- AlZn2Sc2 (Immm): r²SCAN net spin moment 0.00 μB/atom
- Co3Rb6Cl14 (P1): r2SCAN+U+rVV10 net spin moment 0.22 μB/atom